[r²SCAN] Si, O_i–Te_Si complex, net magnetization 1 μB (q = +1), 0 μB (q = 0) (remark: depends on the cell's size; such values missed their lab check): structural relaxation energy of the q = +1 state from the atomic positions of the q = 0 state = 0.01 eV, electron–phonon coupling strength (Huang–Rhys factor) in charge state +1, from the geometry of charge state 0 = 0.46, energy of the effective phonon mode at charge +1, 1D configuration coordinate for the +1/0 transition = 22 meV, structural relaxation energy of the q = 0 state from the atomic positions of the q = +1 state = 0.01 eV, electron–phonon coupling strength (Huang–Rhys factor) in charge state 0, from the geometry of charge state +1 = 0.44, energy of the effective phonon mode at charge 0, 1D configuration coordinate for the +1/0 transition = 21 meV
[HSE] wurtzite GaN (space group P63mc), Li on Ga's site next to O on N's site, net spin 1 μB at charge 0 and 0 μB at charge -1 (remark: from an extrapolated curve; such values missed their lab check): structural relaxation energy of the q = 0 state from the atomic positions of the q = -1 state = 0.61 eV, electron–phonon coupling strength (Huang–Rhys factor) in charge state 0, from the geometry of charge state -1 = 15
[HISS] InP, point defect P_i, net magnetization 0 μB (q = +1), 1 μB (q = 0) (remark: a lower electronic state was found; such values missed their lab check): structural relaxation energy of the q = +1 state from the atomic positions of the q = 0 state = 0.85 eV
[HISS] bixbyite In2O3 (space group Ia-3), point defect Tc_In, In site, CN = 6 (O), d_avg = 2.19 Å, M = 2 μB (q = +2), 3 μB (q = +1), metastable at q = +1 (remark: such values missed their lab check): structural relaxation energy of the q = +2 state from the atomic positions of the q = +1 state = 1.21 eV, electron–phonon coupling strength (Huang–Rhys factor) in charge state +2, from the geometry of charge state +1 = 27, energy of the effective phonon mode at charge +2, 1D configuration coordinate for the +2/+1 transition = 41 meV, structural relaxation energy of the q = +1 state from the atomic positions of the q = +2 state = 1.37 eV, electron–phonon coupling strength (Huang–Rhys factor) in charge state +1, from the geometry of charge state +2 = 32, energy of the effective phonon mode at charge +1, 1D configuration coordinate for the +2/+1 transition = 40 meV
[HSE] GaAs, V_Ga–Si_As complex, net magnetization 0 μB (q = -2), 1 μB (q = -3) (remark: the pair isn't bound at some charges; such values missed their lab check): structural relaxation energy of the q = -2 state from the atomic positions of the q = -3 state = 0.15 eV, electron–phonon coupling strength (Huang–Rhys factor) in charge state -2, from the geometry of charge state -3 = 9.2, energy of the effective phonon mode at charge -2, 1D configuration coordinate for the -2/-3 transition = 15 meV, structural relaxation energy of the q = -3 state from the atomic positions of the q = -2 state = 0.16 eV, electron–phonon coupling strength (Huang–Rhys factor) in charge state -3, from the geometry of charge state -2 = 10, energy of the effective phonon mode at charge -3, 1D configuration coordinate for the -2/-3 transition = 15 meV
[DD-r2SCAN] 4H-SiC (space group P6_3mc), P_C–As_Si complex, C on h and Si on k, m = 0 μB at charge +2, m = 1 μB at charge +1, q = +2 in a metastable configuration (remark: the same atoms are lower as another defect; one charge is never the lowest (negative U); the pair isn't bound at some charges; from an extrapolated curve; such values missed their lab check): structural relaxation energy of the q = +1 state from the atomic positions of the q = +2 state = 0.51 eV, electron–phonon coupling strength (Huang–Rhys factor) in charge state +1, from the geometry of charge state +2 = 14
[HSE] AlN, point defect Fe_Al, net magnetization 4 μB (q = +1), 5 μB (q = 0) (remark: such values missed their lab check): structural relaxation energy of the q = +1 state from the atomic positions of the q = 0 state = 0.55 eV, electron–phonon coupling strength (Huang–Rhys factor) in charge state +1, from the geometry of charge state 0 = 7.5, energy of the effective phonon mode at charge +1, 1D configuration coordinate for the +1/0 transition = 60 meV, structural relaxation energy of the q = 0 state from the atomic positions of the q = +1 state = 0.64 eV, electron–phonon coupling strength (Huang–Rhys factor) in charge state 0, from the geometry of charge state +1 = 8.4, energy of the effective phonon mode at charge 0, 1D configuration coordinate for the +1/0 transition = 67 meV
[DD-r2SCAN] rutile TiO2, point defect V_Ti, net magnetization 1 μB (q = -3), 0 μB (q = -4) (remark: one charge is never the lowest (negative U); depends on the cell's size; from an extrapolated curve; such values missed their lab check): structural relaxation energy of the q = -3 state from the atomic positions of the q = -4 state = 1.35 eV, electron–phonon coupling strength (Huang–Rhys factor) in charge state -3, from the geometry of charge state -4 = 34